Task: estimate the vdW-DF-cx result for Hg3Ir2Sc3 (P-62m).
Answer: electronic density of states near the Fermi level (within about 0.2 eV) 0.653 states/eV per atom

Task: estimate the DFT (PBEsol) result for TaAsS (P4/nmm).
Answer: electronic density of states near the Fermi level (within about 0.2 eV) 0.714 states/eV per atom

Task: estimate the DFT (PBEsol) result for YScFe2CGe2 (Cm).
Answer: electronic density of states near the Fermi level (within about 0.2 eV) 0.558 states/eV per atom

Task: estimate the SG4 result for PdHF6 (C2/m) (+1.5% biaxial strain parallel to (001)) (remark: doubtful: the average over energy may be far from the value at the Fermi level itself, and can even change the other way).
Answer: electronic density of states near the Fermi level (within about 0.2 eV) 0.765 states/eV per atom

Task: estimate the LDA+SOC result for hafnium ditelluride (P-3m1).
Answer: electronic density of states near the Fermi level (within about 0.2 eV) 0.328 states/eV per atom and average v_F 5.122 10⁵ m/s

Q: What does SCAN give for TiVNbN3 (P3m1)?
A: The electronic density of states near the Fermi level (within about 0.2 eV) is 0.541 states/eV per atom.

Q: What does MS2 give for Y3PdZn2 (P4/mmm)?
A: The electronic density of states near the Fermi level (within about 0.2 eV) is 0.679 states/eV per atom.

Task: estimate the DFT (PBEsol) result for molybdenum(VI) oxide (P6/mmm).
Answer: electronic density of states near the Fermi level (within about 0.2 eV) 0.169 states/eV per atom and average v_F 6.288 10⁵ m/s

Task: estimate the DFT (PBEsol) result for ZnNi2Sc2 (Immm) (-1.5% biaxial strain parallel to (010)).
Answer: electronic density of states near the Fermi level (within about 0.2 eV) 0.648 states/eV per atom, strain energy per atom 4.564 meV per atom and average in-plane stress (tensile positive) -3.019 GPa

Q: What does DFT (PBEsol) give for NbHfCGe (P-3m1) (in the HfNbCSn lattice)?
A: The electronic density of states near the Fermi level (within about 0.2 eV) is 0.405 states/eV per atom.

Task: estimate the r2SCAN meta-GGA result for CaCd5As4 (P-3m1).
Answer: electronic density of states near the Fermi level (within about 0.2 eV) 0.088 states/eV per atom

Q: What does BLYP give for AlMn3Zr2 (R-3m) (P = 5 GPa)?
A: The electronic density of states near the Fermi level (within about 0.2 eV) is 1.043 states/eV per atom.